compound & symmetry & system & functional & dNN(F–In) at q = +1 [angstrom] & off-centre displacement of the F atom at charge +1 [angstrom] & dNN(F–In) at q = -1 [angstrom] & off-centre displacement of the F atom at charge -1 [angstrom] \\
\hline
γ-InSe & R3m & F on Se's site, on the 3a site with 3 In neighbours at a mean 2.65 Å & DD-RSH-CAM & 2.34 & 0.92 & 2.04 & 1.00 \\